Within HSE06 hybrid DFT, NaAg2Cl3 in I4/mmm is found to have an E_f of -1.0 eV/atom.
Sn2PtS3Se3 in No. 156 was studied in rVV10, where its E_f equals -0.4 eV/atom.
BaPbTaNbO6 in I4/mmm was studied in MACE-MPA-0 (machine-learned potential), where its E_f equals -2.6 eV/atom.
PtAuSn4 in No. 123 was studied in AM05 (remark: doubtful: it includes the strain energy of another functional's geometry), where its E_f equals -0.2 eV/atom.